r²SCAN predicts that tetragonal HfMoAg (space group No. 129) has a Mo quadrupolar coupling constant C_Q (absolute value) of 0.445 MHz, a highest NQR transition frequency for Mo of 0.133 MHz, a V_zz at the Ag nucleus of -3.86 ×10²¹ V/m² and a quadrupole asymmetry parameter for silver of 0.00.

r²SCAN predicts that monoclinic MgPdSi2 (space group No. 11) has a Pd quadrupolar coupling constant C_Q (absolute value) of 148 MHz and a highest NQR transition frequency for Pd of 44.4 MHz.